Computed values

Compound	Space group	Theory	Cell volume per atom [Å³ per atom]
BaGdF$_5$ (barium gadolinium fluoride)	C2/c	DFT (PBE)	15.9
ordered NiSn$_{0.2}$Si$_{0.8}$	Cmc2$_1$	r2SCAN meta-GGA	13.0